DFT results

Within RPA@r2SCAN, Sn2SiTeSe2S in Cm (remark: doubtful: the cell and its end members may not have kept one structure) is found to have an excess enthalpy over a mechanical mixture of Cm Sn2SiSe3S and Cm Sn2SiTe3S of -14.72 meV atom⁻¹.